DFT results

At the r2SCAN+rVV10//rev-vdW-DF2 level, omega-WB2 (remark: not checked against measurements) shows a harmonic enthalpy of formation at 298 K of -0.348 eV/atom.

At the RPBE//rev-vdW-DF2 level, V6Si5 (Ibam, orthorhombic) shows a harmonic enthalpy of formation at 298 K of -0.525 eV/atom.

According to rev-vdW-DF2, MnP-type IrSi (Pnma) (remark: has imaginary modes) has a harmonic enthalpy of formation at 298 K of -0.645 eV/atom.

At the optB88-vdW//rev-vdW-DF2 level, gamma-Nb4N3 (remark: not checked against measurements) shows a harmonic enthalpy of formation at 298 K (from solid Nb and N2 gas at 1 bar) of -1.138 eV/atom.

At the RPBE//rev-vdW-DF2 level, beta-Ta2H (C222, orthorhombic) (remark: not checked against measurements) shows a harmonic enthalpy of formation at 298 K (from solid Ta and H2 gas at 1 bar) of -0.093 eV/atom.

At the RPBE//rev-vdW-DF2 level, Al12Mo (Im-3, cubic) shows a harmonic enthalpy of formation at 298 K of -0.112 eV/atom.

At the rev-vdW-DF2 level, MoOCl3 (P2_1/c, monoclinic) (remark: not checked against measurements; has imaginary modes; open d shells are described poorly without a U) shows a harmonic enthalpy of formation at 298 K (from solid Mo and O2 gas at 1 bar and Cl2 gas at 1 bar) of -1.282 eV/atom.

According to rev-vdW-DF2, RuP3 (P-1) (remark: not checked against measurements) has a harmonic enthalpy of formation at 298 K (from solid Ru and black phosphorus) of -0.538 eV/atom.

At the r2SCAN+rVV10//rev-vdW-DF2 level, AlI3 (P21/c) (remark: not checked against measurements) shows a harmonic enthalpy of formation at 298 K (from solid Al and I2 gas at 1 bar) of -1.022 eV/atom.

At the r2SCAN+rVV10//rev-vdW-DF2 level, Co3Si (P6_3/mmc, hexagonal) shows a harmonic enthalpy of formation at 298 K of -0.174 eV/atom.

According to optB88-vdW//rev-vdW-DF2, TiBr2 (P-3m1) (remark: not checked against measurements; has imaginary modes; open d shells are described poorly without a U) has a harmonic enthalpy of formation at 298 K (from solid Ti and Br2 gas at 1 bar) of -1.337 eV/atom.

According to RPBE//rev-vdW-DF2, FeSi-type AlPd (remark: counts from a falsely ferromagnetic state of an element) has a harmonic enthalpy of formation at 298 K of -0.883 eV/atom.